DFT results

Task: estimate the LDA result for BaHgF4 (R-3m).
Answer: average electron effective mass 0.56 mₑ

Task: estimate the GGA-PBEsol result for rock-salt silver monofluoride (remark: without LO-TO splitting).
Answer: highest Γ-point phonon frequency 191 1/cm
Experimentally, AgF (Fm-3m) has a zone-centre TO phonon of 5.1 THz (NaCl structure).

Q: What does PBE+D3(BJ) give for Hg6PAs (P-6m2) (at 2 GPa)?
A: The a-axis length is 5.952 angstrom, the unit-cell edge length c is 5.597 angstrom, the density is 12.66 g cm⁻³, the ⟨d_NN⟩ is 2.956 angstrom, the min. As–1NN distance is 2.976 angstrom and the longest As bond length in the first coordination shell is 3.278 angstrom.

Task: estimate the CHGNet 0.3.0 (machine-learned potential) result for TiVO4 (I-4m2) (started as I-4m2).
Answer: cell volume per atom 11.6 Å³ per atom

Q: What does GGA-PBE give for VYNaO4 (I4mm)?
A: The electronic density of states near the Fermi level (within about 0.2 eV) is 0.509 states/eV per atom, the degree of spin polarisation around E_F is 87.91 % and the max. atomic spin moment m_s is 0.750 μ_B.

Task: estimate the GGA-PBE result for cubic perovskite KMgF3 (Pm-3m) (+0.5% biaxial strain in the (110) plane).
Answer: calculated E_g^dir 7.230 eV

Q: What does r²SCAN give for WTiLi2O6 (R3)?
A: The calculated E_g^dir is 3.339 eV.

Task: estimate the GGA-PBE result for Ni6Pd3PtMn2 (Pmm2).
Answer: magnetization M 1.07 μB per atom

Task: estimate the MACE-MPA-0 (machine-learned potential) result for α-nickel monosulfide ((0001)-plane biaxial strain: +1.2%).
Answer: frequency of the lowest Γ-point optical mode (negative values denote imaginary frequencies) 57.19 1/cm

Q: What does PET-MAD-S 1.6 (machine-learned potential) give for Li2GaAlO4 (C2/m) (+3% biaxial strain in the (001) plane)?
A: The cell volume per atom is 8.8 Å³ per atom.

Task: estimate the rev-vdW-DF2 result for cadmium(II) chloride (R-3m).
Answer: density 4.055 g cm⁻³, ⟨d_NN⟩ 2.657 angstrom, a-axis length 3.858 angstrom, unit-cell edge length c 17.47 angstrom and average distance from the Cd site to its 6 nearest neighbors 2.657 angstrom
As measured, it has a density of 4.05 g/cm³ (298 K) and a = 3.854 Å (CdCl2 type).

Q: What does GGA-PBEsol give for PdNi (Pm-3m) (remark: doubtful)?
A: The degree of spin polarisation around E_F is -59.33 %.

Task: estimate the r²SCAN result for Ge3N2P2 (Pm).
Answer: electronic density of states near the Fermi level (within about 0.4 eV) 0.100 states/eV per atom

Q: What does GGA-PBEsol give for SnTbAs (P-6m2)?
A: The cell volume per atom is 24.4 Å³ per atom.

Q: What does GGA-PBE give for RbNa3F4 (Imma) (Imma ordering, 50% unlike pairs) (remark: doubtful)?
A: The orientationally averaged effective hole mass (harmonic average) is 1.819 mₑ.

Q: What does MS2 give for Nb4N2O (P-6m2)?
A: The cell volume per atom is 12.6 Å³ per atom.

Task: estimate the GGA-PBEsol result for Ga3P2As (P3m1) (P = 4 GPa).
Answer: volume strain ε_V -4.431 %

Q: What does GGA-PBE give for a freestanding sheet of TiMoSe4?
A: The electronic density of states near the Fermi level (within about 0.2 eV) is 0.584 states/eV per atom.

Q: What does GGA-PBE give for BaCaZr2O6 (Amm2)?
A: The density is 5.149 g cm⁻³, the ⟨d_NN⟩ is 2.161 angstrom, the a-axis length is 8.327 angstrom, the lattice parameter b is 5.885 angstrom, the unit-cell edge length c is 6.000 angstrom and the average distance from the Ca site to its 12 nearest neighbors is 2.933 angstrom.

Task: estimate the GGA-PBE result for Ca2Mn3Ge2 (Pmma).
Answer: heat of formation -0.19 eV per atom

Q: What does PET-MAD-S 1.6+D3(BJ) (machine-learned potential) give for In8P3As5 (R3m)?
A: The K_0 is 61 GPa.

Task: estimate the r²SCAN+rVV10 result for SnVSe4 (P-3m1) (remark: doubtful: the average over energy may be far from the value at the Fermi level itself, and can even change the other way).
Answer: electronic density of states near the Fermi level (within about 0.2 eV) 0.439 states/eV per atom

Task: estimate the GGA-PBEsol result for ZrNF (P42/mmc).
Answer: cell volume per atom 11.3 Å³ per atom

Q: What does GGA-PBEsol give for PbCdSSe (R3m) ((0001)-plane biaxial strain: +0.8%)?
A: The energy relative to the unstrained structure is 0.767 meV per atom and the half-trace of the in-plane stress tensor (compression negative) is 0.718 GPa.